Simulation summary

With DFT-LDA, we obtain for tetragonal HfZrIr$_2$Sb$_2$ in P-42m an electronic density of states near the Fermi level (within about 0.4 eV) of 0.314 states/eV per atom and an excess enthalpy over a mechanical mixture of P-42m HfIrSb and P-42m ZrIrSb of -5.567 meV atom⁻¹.

With HSE06 hybrid DFT, we obtain for cubic Fr$_2$ScInCl$_6$ in Fm-3m a calculated minimum direct band gap of 3.945 eV.

Calculations on In substituting for Sc (8-fold site) in hexagonal Sc$_5$Ge$_3$ in P6$_3$/mcm (on 1 of 20 sublattice sites) with r2SCAN meta-GGA yield an electronic density of states near the Fermi level (within about 0.4 eV) of 0.567 states/eV per atom.

With PBEsol+DMFT, we obtain for Ni substituting for Mg in B1 magnesium oxide (on 1 of 27 sublattice sites) a largest paramagnetic-state d-shell local moment at long times of 1.884 μB and a maximum short-time (τ = 0) d-shell moment of 1.913 μB.